Computed values

monoclinic ZrO2(-111), hydroxylated (4.5 bridging OH per nm²), full inhibitor layer of butanal (bound by butanal + H* → C4H9O*), 1.33 nm² slab cell, inhibitor loading 3.0 molecules/nm² by optB88-vdW//r2SCAN+rVV10 (remark: r2SCAN+rVV10 missed its lab check on layers' densities and losses) → mean reaction energy per molecule -1.41 eV, reaction energy of putting back the most weakly held molecule -1.35 eV
amorphous Al2O3 with 7.2×10¹⁴ OH/cm², full inhibitor layer of HCOOH (bound by HCOOH + OH* → CHO2* + H2O), 1.11 nm² slab cell, inhibitor loading 4.5 molecules/nm² by ωB97M-V//r2SCAN+rVV10 (remark: r2SCAN+rVV10 missed its lab check on layers' densities and losses; one patch of a glass that a learned potential made; sensitive to the site; the slab has a lower form) → mean reaction energy per molecule -0.41 eV, reaction energy of putting back the most weakly held molecule -0.10 eV
bare TiN(100) surface, full inhibitor layer of 1-hexyne (bound by BuCCH → C6H9* + ½ H2), 1.78 nm² slab cell, inhibitor loading 5.6 molecules/nm² by rev-vdW-DF2//r2SCAN+rVV10 (remark: r2SCAN+rVV10 missed its lab check on layers' densities and losses; its electronic state is in doubt; the full layer is unfavourable at 200 °C and 100 Pa) → mean reaction energy per molecule -0.51 eV, reaction energy of putting back the most weakly held molecule -0.41 eV
pristine Mo(110), full inhibitor layer of benzotriazole (bound by benzotriazole → C6H5N3*), 1.54 nm² slab cell, inhibitor loading 2.0 molecules/nm² by rev-vdW-DF2//r2SCAN+rVV10 (remark: r2SCAN+rVV10 missed its lab check on layers' densities and losses; sensitive to the site) → mean reaction energy per molecule -5.57 eV, reaction energy of putting back the most weakly held molecule -5.38 eV
pristine Ru(0001), full inhibitor layer of (dimethylamino)trimethylsilane (bound by SiMe3(NMe2) → SiC5H14N* + ½ H2), 1.57 nm² slab cell, inhibitor loading 1.9 molecules/nm² by optB88-vdW//r2SCAN+rVV10 (remark: r2SCAN+rVV10 missed its lab check on layers' densities and losses) → mean reaction energy per molecule -1.13 eV, reaction energy of putting back the most weakly held molecule -1.02 eV
amorphous HfO2 with 6.7 OH per nm², full inhibitor layer of aniline (bound by aniline + OH* → C6H6N* + H2O), 1.19 nm² cell, 4.2 molecules per nm² by rev-vdW-DF2//r2SCAN+rVV10 (remark: r2SCAN+rVV10 missed its lab check on layers' densities and losses; one patch of a glass that a learned potential made; the full layer is unfavourable at 200 °C and 100 Pa) → mean reaction energy per molecule 0.41 eV, reaction energy of putting back the most weakly held molecule 0.74 eV
amorphous SiO2 with 4.1×10¹⁴ OH/cm², full inhibitor layer of imidazole (bound by imidazole → imidazole*), 1.45 nm² slab cell, inhibitor loading 4.8 molecules/nm² by HSE06-D3(BJ)//r2SCAN+rVV10 (remark: r2SCAN+rVV10 missed its lab check on layers' densities and losses; one patch of a glass that a learned potential made; the slab has a lower form; this layer may not form) → mean reaction energy per molecule -1.00 eV, reaction energy of putting back the most weakly held molecule -0.80 eV
bare W(110), full inhibitor layer of thiophene (bound by thiophene → C4H4S*), 1.48 nm² cell, 2.7 molecules per nm² by RPBE//r2SCAN+rVV10 (remark: r2SCAN+rVV10 missed its lab check on layers' densities and losses) → mean reaction energy per molecule -2.14 eV, reaction energy of putting back the most weakly held molecule -1.13 eV
pristine Cu(111), full inhibitor layer of CF3COOH (bound by CF3COOH → C2O2F3* + ½ H2), 1.48 nm² slab cell, inhibitor loading 6.1 molecules/nm² by rev-vdW-DF2//r2SCAN+rVV10 (remark: r2SCAN+rVV10 missed its lab check on layers' densities and losses) → mean reaction energy per molecule -0.62 eV, reaction energy of putting back the most weakly held molecule -0.55 eV
Mo native oxide, modeled as a-MoO3 with 4.1 OH/nm², full inhibitor layer of butanal (bound by butanal → C4H8O*), 1.46 nm² slab cell, inhibitor loading 4.8 molecules/nm² by ωB97M-V//r2SCAN+rVV10 (remark: r2SCAN+rVV10 missed its lab check on layers' densities and losses; one patch of a glass that a learned potential made; some protons have moved; this layer may not form) → mean reaction energy per molecule -0.56 eV, reaction energy of putting back the most weakly held molecule -0.31 eV
Si(100)-(2×1) with one Si–OH and one Si–H per dimer and all Si–OH sites along the same edge of the row, full inhibitor layer of butanethiol (bound by BuSH + OH* → C4H9S* + H2O), 1.18 nm² slab cell, inhibitor loading 3.4 molecules/nm² by optB88-vdW//r2SCAN+rVV10 (remark: r2SCAN+rVV10 missed its lab check on layers' densities and losses; this layer may not form) → mean reaction energy per molecule -0.28 eV, reaction energy of putting back the most weakly held molecule -0.27 eV
amorphous WO3 with an OH density of 4.1 nm⁻², as a model of native W oxide, full inhibitor layer of 3-hexyne (bound by hexyne + H* → C6H11*), 1.46 nm² slab cell, inhibitor loading 2.7 molecules/nm² by HSE06-D3(BJ)//r2SCAN+rVV10 (remark: r2SCAN+rVV10 missed its lab check on layers' densities and losses; one patch of a glass that a learned potential made) → mean reaction energy per molecule -1.72 eV, reaction energy of putting back the most weakly held molecule -1.37 eV
amorphous Si3N4 surface with 4.3 NH2 nm⁻² and 4.3 NH nm⁻², full inhibitor layer of butyltrihydroxysilane (bound by Si(nBu)(OH)3 + NH2* → SiC4H11O3* + NH3), 1.16 nm² slab cell, inhibitor loading 3.4 molecules/nm² by ωB97M-V//r2SCAN+rVV10 (remark: r2SCAN+rVV10 missed its lab check on layers' densities and losses; one patch of a glass that a learned potential made; the slab has a lower form) → mean reaction energy per molecule -1.55 eV, reaction energy of putting back the most weakly held molecule -1.67 eV
clean C54-TiSi2(001) surface, full inhibitor layer of trimethoxy(propyl)silane (bound by Si(nPr)(OMe)3 → SiC5H13O2* + CH3O*), 1.57 nm² slab cell, inhibitor loading 1.3 molecules/nm² by RPBE//r2SCAN+rVV10 (remark: r2SCAN+rVV10 missed its lab check on layers' densities and losses; sensitive to the site; the slab has a lower form) → mean reaction energy per molecule -0.63 eV, reaction energy of putting back the most weakly held molecule -0.52 eV
amorphous Ta2O5 with 4.7×10¹⁴ OH/cm², full inhibitor layer of butylphosphonic acid (bound by BuPO3H2 + OH* → PC4H10O3* + H2O), 1.27 nm² slab cell, inhibitor loading 4.7 molecules/nm² by r2SCAN+rVV10 (remark: this method missed its lab check on layers' densities and losses; one patch of a glass that a learned potential made; sensitive to the site; the slab has a lower form) → mean reaction energy per molecule -1.20 eV, reaction energy of putting back the most weakly held molecule -0.99 eV